[r²SCAN] TiBeSi (10-11) surface (No. 194): surface energy = 2.19 J/m2
[r2SCAN+rVV10] In4Sb3Se (I-42m), (112) surface: surface energy = 0.44 J/m2
[r²SCAN] BaReO3 (P63/mmc), (11-22) surface: surface energy = 1.22 J/m2
[r²SCAN] Na2MoO4 (sodium molybdate) (No. 2), (1-10) face: surface energy = 0.34 J/m2
[r2SCAN+rVV10] Cd2SiO4 (cadmium orthosilicate) (No. 148), (21-31) face (remark: perhaps lowered by a distortion): surface energy = 1.08 J/m2
[r²SCAN] MgMnTa4O12 (Cmmm), (110) surface: surface energy = 1.23 J/m2
[PBEsol] Mo2N3 (010) surface (No. 63): surface energy = 1.68 J/m2
[PBEsol] V2ZnN (010) surface (No. 63): surface energy = 1.87 J/m2
[r2SCAN+rVV10] TiS3 (titanium trisulfide) (No. 11), (201) face: surface energy = 0.34 J/m2
[r²SCAN] SrSc34O3N32 (I4/m), (001) surface: surface energy = 1.02 J/m2
[r²SCAN] Pb3Ir4O14 (11-23) surface (No. 166): surface energy = 1.25 J/m2
[r²SCAN] Bi2P3N7 (102) surface (No. 113): surface energy = 0.73 J/m2
[r²SCAN] BaTaO3 (Pm-3m), (211) surface: surface energy = 1.31 J/m2
[r2SCAN+rVV10] Na6Bi2O (01-12) surface (No. 148) (remark: perhaps lowered by a distortion): surface energy = 0.39 J/m2
[rev-vdW-DF2] La3In2Se5 (010) surface (No. 65): surface energy = 0.26 J/m2
[r²SCAN] Ta12Re4CuS4 (001) surface (No. 111): surface energy = 0.31 J/m2